Calculated properties

- hexagonal ruthenium monoboride (P6$_3$/mmc): optB88-vdW (remark: doubtful: it includes the strain energy of another functional's geometry) energy relative to the P-6m2 structure 62.26 meV/atom